First-principles data

At the PET-OMat-S (machine-learned potential) level, HfWSi4 (Amm2) shows a lowest Γ-point phonon frequency excluding acoustic modes (imaginary reported as negative) of 46.35 cm⁻¹.

According to SevenNet-0 (machine-learned potential), Cs4AsF (R-3m) (remark: doubtful: it relaxed to a cell whose proportions differ from the given one's by over 8%) has a lowest Γ-point phonon frequency excluding acoustic modes (imaginary reported as negative) of -119.1 cm⁻¹.

At the PET-OMAD-S (machine-learned potential) level, InGaAlP3 (P3m1) shows a lowest Γ-point phonon frequency excluding acoustic modes (imaginary reported as negative) of 54.01 cm⁻¹.

At the GGA-PBE level, rutile hafnia (P42/mnm) (-3% (001) biaxial strain) shows a lowest Γ-point phonon frequency excluding acoustic modes (imaginary reported as negative) of 67.96 cm⁻¹.

At the SevenNet-l3i5 (machine-learned potential) level, Mg3Hg3S4Se2 (Cm) shows a lowest Γ-point phonon frequency excluding acoustic modes (imaginary reported as negative) of 23.05 cm⁻¹.

According to LDA, hcp Mg (P63/mmc) (+2.25% uniaxial strain along [11-20]) has a lowest Γ-point phonon frequency excluding acoustic modes (imaginary reported as negative) of 127.9 cm⁻¹.

At the EAM (force field) level, W7Co (Cmmm) shows a lowest Γ-point phonon frequency excluding acoustic modes (imaginary reported as negative) of 108.3 cm⁻¹.

According to AM05, NaCuSc2Te4 (P4/mmm) has a lowest Γ-point phonon frequency excluding acoustic modes (imaginary reported as negative) of -59.19 cm⁻¹.

According to rev-vdW-DF2, 2H-WSe2 (P63/mmc) (-1% biaxial strain in the (0001) plane) has a lowest Γ-point phonon frequency excluding acoustic modes (imaginary reported as negative) of 15.01 cm⁻¹.

According to PET-OMat-S (machine-learned potential), In5AsSb4 (R3m) has a lowest Γ-point phonon frequency excluding acoustic modes (imaginary reported as negative) of 20.32 cm⁻¹.

At the GFN1-xTB (tight binding) level, WZ indium(III) phosphide (-1% (0001) biaxial strain) shows a lowest Γ-point phonon frequency excluding acoustic modes (imaginary reported as negative) of 44.86 cm⁻¹.

At the r2SCAN+D3(BJ) level, Sc2ReO5 (P4/n) shows a lowest Γ-point phonon frequency excluding acoustic modes (imaginary reported as negative) of -37.89 cm⁻¹.

At the r²SCAN level, caesium lithium tungstate (F-43m) shows a lowest Γ-point phonon frequency excluding acoustic modes (imaginary reported as negative) of -73.35 cm⁻¹.

At the r²SCAN level, MoSi2-type Hf2Cu (I4/mmm) (-1.6% biaxial strain in the (001) plane) (remark: doubtful: differences from other cells or methods may come from unequal k-meshes, smearings or other settings) shows a lowest Γ-point phonon frequency excluding acoustic modes (imaginary reported as negative) of 126.4 cm⁻¹.

At the r²SCAN level, magnesium silicon nitride (P3m1) shows a lowest Γ-point phonon frequency excluding acoustic modes (imaginary reported as negative) of 219.1 cm⁻¹.

At the PET-MAD-S 1.6 (machine-learned potential) level, Cs2NaAgF6 (Fm-3m) shows a lowest Γ-point phonon frequency excluding acoustic modes (imaginary reported as negative) of -91.90 cm⁻¹.

According to GGA-PBE, CsKO (F-43m) has a lowest Γ-point phonon frequency excluding acoustic modes (imaginary reported as negative) of 112.9 cm⁻¹.

According to GGA-PBE, Hf2N2S (P-3m1) has a lowest Γ-point phonon frequency excluding acoustic modes (imaginary reported as negative) of 117.2 cm⁻¹, a mean clamped-ion dielectric constant of 8.641 and a static refractive index n(0) averaged over directions of 2.940.

At the GGA-PBE level, Zn2SSe (P3m1) shows a lowest Γ-point phonon frequency excluding acoustic modes (imaginary reported as negative) of 62.38 cm⁻¹ and a mean clamped-ion dielectric constant of 6.495.

According to r²SCAN, TiC2O6 (C222) has a lowest Γ-point phonon frequency excluding acoustic modes (imaginary reported as negative) of -108.2 cm⁻¹.

At the MACE-MPA-0 (machine-learned potential) level, CdCuO2 (R3m) shows a lowest Γ-point phonon frequency excluding acoustic modes (imaginary reported as negative) of 50.35 cm⁻¹.

According to PET-OMat-S (machine-learned potential), Mn3RhN (Pm-3m) (at 3 GPa) has a lowest Γ-point phonon frequency excluding acoustic modes (imaginary reported as negative) of 118.3 cm⁻¹.

According to GGA-PBE, α-germanium monotelluride has a lowest Γ-point phonon frequency excluding acoustic modes (imaginary reported as negative) of 89.64 cm⁻¹.

According to GGA-PBE, magnesium phosphide (Pn-3m) (+1.5% (111) biaxial strain, out-of-plane dimension fixed) has a lowest Γ-point phonon frequency excluding acoustic modes (imaginary reported as negative) of 25.85 cm⁻¹.

According to PET-OMat-S (machine-learned potential), rutile titania (P42/mnm) (+0.75% (001) biaxial strain) has a lowest Γ-point phonon frequency excluding acoustic modes (imaginary reported as negative) of -129.1 cm⁻¹.

According to LDA, K2TaNbO6 (Fm-3m) (at a pressure of 5 GPa) has a lowest Γ-point phonon frequency excluding acoustic modes (imaginary reported as negative) of 72.45 cm⁻¹, a mean clamped-ion dielectric constant of 5.895, a static refractive index n(0) averaged over directions of 2.428 and an optical anisotropy Δn (n_e − n_o) of 0.000. Experimentally, KTa0.5Nb0.5O3 (alloy) has a refractive index of 2.275 (film, at 488 nm).

At the PBE+D3(BJ) level, In2PAs (P-4m2) shows a lowest Γ-point phonon frequency excluding acoustic modes (imaginary reported as negative) of 50.22 cm⁻¹.

According to PET-OMat-S (machine-learned potential), a 2D form of germanium monoselenide (remark: doubtful: it relaxed to a cell whose proportions differ from the given one's by over 8%) has a lowest Γ-point phonon frequency excluding acoustic modes (imaginary reported as negative) of 68.56 cm⁻¹.

At the PET-OMat-S (machine-learned potential) level, FeNiTi2O6 (R3) shows a lowest Γ-point phonon frequency excluding acoustic modes (imaginary reported as negative) of 155.7 cm⁻¹.

At the MEAM (force field) level, L10 PtNi (P4/mmm) (at 4 GPa) shows a lowest Γ-point phonon frequency excluding acoustic modes (imaginary reported as negative) of 191.4 cm⁻¹.

At the PBE+rVV10L level, Cs2PdC2 (P-3m1) (at a pressure of 2 GPa) shows a lowest Γ-point phonon frequency excluding acoustic modes (imaginary reported as negative) of 30.06 cm⁻¹.

At the GGA-PBEsol level, trititanium aluminide (P63/mmc) (-0.75% (0001) biaxial strain) shows a lowest Γ-point phonon frequency excluding acoustic modes (imaginary reported as negative) of 145.0 cm⁻¹.